At the PBE0-D3(BJ)//ωB97X-D3(BJ) level, gaseous SiHBr3 (name: tribromosilane) shows a vertical IE of 10.37 eV and an adiabatic IE of 10.15 eV.